a free-standing Hf₀.₅Zr₀.₅O₂ slab (parent phase: antipolar orthorhombic Pbca, orientation: (001), cation layers: 8) (10.0 x 5.2 x 5.1 Å reference cell for hkl, interleaved Hf and Zr planes, uncovered surfaces) was studied in one-shot HSE06 on r²SCAN+rVV10 orbitals and geometries (remark: not checked against measurements; the k-mesh can miss a band edge), where its ionisation potential averaged over the two faces equals 7.84 eV, its electron affinity referenced to the mean vacuum level of the two surfaces equals 2.72 eV and its calculated energy band gap (counting any surface states) equals 5.13 eV.

Within r²SCAN+rVV10, an m-HfO₂ (111) slab in vacuum (P21/c, 5 cation layers) (HCl adsorbed on both faces, 1 per 49 Å² on each) (remark: not checked against measurements; sensitive to the arrangement of H; the k-mesh can miss a band edge) is found to have an ionisation potential averaged over the two faces of 7.78 eV, an electron affinity referenced to the mean vacuum level of the two surfaces of 3.37 eV and a calculated energy band gap (counting any surface states) of 4.41 eV.